We ran PET-OMat-S (machine-learned potential) on an antimony-for-germanium substitution (SbGe) in La6SiGe2Se3 (P-1, No. 2) (1-in-6 replacement) and found that its energy of substitution is -0.98 eV. We ran LDA on a niobium-for-indium substitution (NbIn) in Pd3In (Pm-3m, No. 221) (1-in-8 replacement) (remark: doubtful: it includes the strain energy of another functional's geometry) and found that its energy of substitution is -1.06 eV. We ran HSE06 on a calcium-for-lead substitution (CaPb) (3-fold site) in tetragonal lead tetroxide (1-in-12 replacement) (remark: doubtful: it includes the strain energy of another functional's geometry) and found that its energy of substitution is -2.48 eV. We ran SevenNet-0 (machine-learned potential) on a germanium-for-gallium substitution (GeGa) in Ga2AlAs3 (I-4m2, No. 119) (-1.2% biaxial strain in the (001) plane, 1/10 doping) and found that its energy of substitution is 0.77 eV. We ran PBEsol on Ag substituting for Pd in PdF4 (I41md) (1 in 8) and found that its energy of substitution is 2.00 eV. When a zirconium-for-vanadium substitution (Zr_V) in Ta2VMoC2 (P3m1, No. 156) (1-in-4 replacement) is calculated with BLYP (remark: doubtful: it includes the strain energy of another functional's geometry), the energy of substitution is -0.03 eV. We ran optB88-vdW on a sulfur-for-selenium substitution (SSe) in Cu3AsSe4 (I-42m, No. 121) (1-in-16 replacement) (remark: doubtful: it includes the strain energy of another functional's geometry) and found that its energy of substitution is -0.38 eV. When an iron-for-gallium substitution (FeGa) (site 3 of 4) in Ga4Al3P2As5 (R3m, No. 160) (1-in-12 replacement) is calculated with SevenNet-0 (machine-learned potential), the energy of substitution is 1.47 eV.